Calculated properties

DFT-PBEsol run on pyrite-type IrO2, Se_O, site fraction 1/16 finished: average DOS within approximately ±0.4 eV of the Fermi level = 0.562 states/eV per atom
LAK run on TiW2NbSe8 (P-6m2), neutral Nb-on-W antisite, 36-atom cell finished: average DOS within approximately ±0.4 eV of the Fermi level = 0.403 states/eV per atom
optB86b-vdW run on tetragonal MoCrPt14 intermetallic (P4/mmm, tetragonal), neutral Cr_Pt (site 3 of 5), 32-site supercell finished: average DOS within approximately ±0.4 eV of the Fermi level = 1.125 states/eV per atom, spin polarisation in the vicinity of the Fermi level = 20.96 %, net μ_spin per cell = 6.41 μB, largest atomic spin magnetic moment = 2.615 μB
r2SCAN+SOC run on trigonal Ta4Nb2C3 (tantalum niobium carbide) (P31m, trigonal) finished: average DOS within approximately ±0.4 eV of the Fermi level = 0.252 states/eV per atom
DFT-r2SCAN run on orthorhombic Pd3Cu3Ga2 intermetallic (Pmmm, orthorhombic) finished: average DOS within approximately ±0.4 eV of the Fermi level = 0.292 states/eV per atom
DFT-HSE06 run on trigonal Cr2NbMoN4 (chromium niobium molybdenum nitride) (P3m1, trigonal) finished: average DOS within approximately ±0.4 eV of the Fermi level = 0.368 states/eV per atom
DFT-r2SCAN run on antiperovskite Co4N, Cd_Co (14-fold site), with 12.5% cadmium (remark: doubtful: the cell isn't fully relaxed) finished: average DOS within approximately ±0.4 eV of the Fermi level = 0.845 states/eV per atom, spin polarisation in the vicinity of the Fermi level = -54.18 %, net μ_spin per cell = 9.091 μB, largest atomic spin magnetic moment = 2.058 μB
HISS run on orthorhombic SrLa3Ti4O12 (strontium lanthanum titanium oxide) (Pmm2, orthorhombic), neutral Sr_La (site 3 of 3), 40-site supercell finished: average DOS within approximately ±0.4 eV of the Fermi level = 0.264 states/eV per atom
DFT-PBEsol run on Ca2MgAg3Al4 (C222), Pb substituting for Al (site 1 of 3), 1 in 12 finished: average DOS within approximately ±0.4 eV of the Fermi level = 0.477 states/eV per atom
DFT (LDA) run on Ta2Nb2Pt5 (Immm) finished: average DOS within approximately ±0.4 eV of the Fermi level = 0.916 states/eV per atom
DFT-HSE06 run on beta-Mn-type Al2CMo3, O_C, site fraction 1/4 finished: average DOS within approximately ±0.4 eV of the Fermi level = 0.517 states/eV per atom
rev-vdW-DF2 run on NbMo3S2Se6 (Cm), neutral Se-on-Mo antisite (site 1 of 3), 24-atom cell finished: average DOS within approximately ±0.4 eV of the Fermi level = 0.468 states/eV per atom
DFT-r2SCAN run on Co2AlSi2 (C2/m) finished: average DOS within approximately ±0.4 eV of the Fermi level = 0.319 states/eV per atom
DFT-PBEsol run on ZrTi4NbN6 (P3m1), neutral O interstitial, 48-atom cell finished: average DOS within approximately ±0.4 eV of the Fermi level = 0.372 states/eV per atom
GAM run on delta′-NbN (P63/mmc), Si substituting for Nb, 1 in 18 finished: average DOS within approximately ±0.4 eV of the Fermi level = 0.263 states/eV per atom
rVV10 run on Hf2ZrSnSe8 (P2/m), neutral Sn-on-Hf antisite (site 2 of 2), 24-atom cell finished: average DOS within approximately ±0.4 eV of the Fermi level = 0.314 states/eV per atom
DFT-r2SCAN run on CuZn2GaSe4 (R3m), neutral Zn vacancy (site 2 of 2), 32-atom cell (remark: doubtful: the average over energy may be far from the value at the Fermi level itself, and can even change the other way) finished: average DOS within approximately ±0.4 eV of the Fermi level = 0.147 states/eV per atom
DFT-PBEsol run on Ba2AuGa3Ge4 (P-4m2), neutral Ga vacancy (5-fold site), 30-atom cell finished: average DOS within approximately ±0.4 eV of the Fermi level = 0.372 states/eV per atom
DFT-PBEsol run on trigonal Ti5NbAl2C4 (titanium niobium aluminum carbide) (P3m1, trigonal), neutral V_Nb, 48-site supercell finished: average DOS within approximately ±0.4 eV of the Fermi level = 0.367 states/eV per atom
DFT-PBEsol run on tetragonal Co4Cu intermetallic (I4/mmm, tetragonal), neutral V_Co (next to 12 Co), 25-site supercell finished: average DOS within approximately ±0.4 eV of the Fermi level = 1.141 states/eV per atom, spin polarisation in the vicinity of the Fermi level = -60.40 %, net μ_spin per cell = 30.32 μB, largest atomic spin magnetic moment = 1.692 μB
DFT-HSE06 run on MgZr12Al3 (P4/mmm), Sn substituting for Al (site 1 of 2), 1 in 6 finished: average DOS within approximately ±0.4 eV of the Fermi level = 0.719 states/eV per atom
DFT-PBEsol run on Ba2MgAg2 (P4/mbm), Al substituting for Mg, 1 in 6 finished: average DOS within approximately ±0.4 eV of the Fermi level = 0.699 states/eV per atom
vdW-DF-C09 run on Sr2Pt4GaAl3 (C222) finished: average DOS within approximately ±0.4 eV of the Fermi level = 0.480 states/eV per atom
r2SCAN+SOC run on hexagonal LaRh2Zn3 intermetallic (P6/mmm, hexagonal), neutral V_Rh, 36-site supercell finished: average DOS within approximately ±0.4 eV of the Fermi level = 0.502 states/eV per atom